ordered MgS0.5Te0.5 [P3m1, no. 156] / r2SCAN / theoretical lowest direct band-gap energy E_dir: 2.114 eV
Ga3Al4As7 [R3m], R3m order with 29% unlike pairs / PBE / theoretical lowest direct band-gap energy E_dir: 0.784 eV
MoSTe [P6_3mc, no. 186] / PBEsol / theoretical lowest direct band-gap energy E_dir: 1.266 eV
ordered Zr0.25Ti0.75O2 [Cmmm, no. 65] / vdW-DF / theoretical lowest direct band-gap energy E_dir: 2.011 eV
ordered Ba0.5Ca0.5HfO3 [Pmm2, no. 25], external pressure of 6 GPa / PBE0 / theoretical lowest direct band-gap energy E_dir: 6.170 eV
BaSeS [Cc] / HSE06@PBE / theoretical lowest direct band-gap energy E_dir: 1.978 eV
Cd2ZnS3 [Imm2, no. 44] / revPBE+D3(BJ) / theoretical lowest direct band-gap energy E_dir: 1.435 eV
Mg2HfZrO6 [P4/mmm] / revTPSS / theoretical lowest direct band-gap energy E_dir: 1.136 eV